DFT results

optB86b-vdW on r2SCAN geometries predicts that Re replacing Si in Si2Ti [Cmcm, orthorhombic] (the lowest of the inequivalent sites) (remark: not checked against measurements) has a solution energy of Re relative to bulk Re and bulk Si of 1.34 eV.
DFT-r2SCAN gives Cr replacing Nb in N3Nb4 [I4/mmm, tetragonal] (the lowest of the inequivalent sites, rich limits set by the pure elements or spontaneous vacancies, ignoring other compounds) (remark: not checked against measurements) a dissolution energy of Cr from bulk Cr (Nb-rich) of 1.10 eV and a dissolution energy of Cr from bulk Cr (N-rich) of -0.53 eV.
DFT-r2SCAN gives amorphous BN (sp²-bonded) containing one interstitial Ge atom (charge +1, Fermi level at mid-gap, mean over cells' lowest sites) (remark: not checked against measurements; the glass is a bond-switching model; the guest binds to a flaw of the glass in some cells; the glass settled further in some cells) a dissolution energy relative to bulk Ge of 0.91 eV and an insertion energy relative to an isolated Ge atom of -2.97 eV.
r2SCAN+rVV10 on r2SCAN geometries gives Ni interstitial in amorphous SiOCN with an H content of 11% (charge +2, Fermi level at mid-gap, mean over cells' lowest sites) (remark: not checked against measurements; the glass is a bond-switching model) a dissolution energy relative to bulk Ni of 4.17 eV and an insertion energy relative to an isolated Ni atom of -0.68 eV.
PBEsol on r2SCAN geometries predicts that In replacing N in NNb [P-6m2, hexagonal] (remark: not checked against measurements) has a dissolution energy of In with bulk In and N2 as reference states of 12.28 eV.
DFT-r2SCAN predicts that Pd replacing Al in Al2Au [Fm-3m, cubic] (remark: not checked against measurements) has a solution energy of Pd relative to bulk Pd and bulk Al of 0.63 eV.
DFT-r2SCAN gives an extra Pd atom in amorphous Ru37Ta37N26 (relaxed from the largest voids, mean over sites) (remark: not checked against measurements; a learned potential made the glass) a dissolution energy relative to bulk Pd of 0.86 eV.
DFT-r2SCAN predicts that an extra Mg atom in amorphous Ti35Al15N50 (relaxed from the largest voids, mean over sites) (remark: not checked against measurements; a learned potential made the glass; an estimate, as the glass settled further at some sites) has a dissolution energy relative to bulk Mg of 0.02 eV.